DFT results

| Compound | Symmetry | Case | Functional | Remark | Result |
|---|---|---|---|---|---|
| HfZrSeO5 | Pm, No. 6 | uniaxial strain ε = -1.5% along [010] | MVS | doubtful | hole effective mass (harmonic mean over directions) 0.607 m₀ |
| PdAu | Fd-3m, No. 227 | - | r²SCAN | - | theoretical density 15.51 g/cc; average nearest-neighbor distance ⟨dNN⟩ 2.843 Å; unit-cell parameter a 8.041 Å |
| PdNi2B | Cmcm, No. 63 | under biaxial strain of +0.5% in the (001) plane | r²SCAN | - | density of states within about 0.2 eV of the Fermi energy 0.601 states/eV per atom; E_strain 0.349 meV per atom; average of the two in-plane principal stresses (tension taken as positive) 1.009 GPa |
| ordered NaSr0.5Ca0.5MgSiN3 | C2, No. 5 | - | DD-r²SCANH | - | calculated VBM–CBM gap 4.46 eV |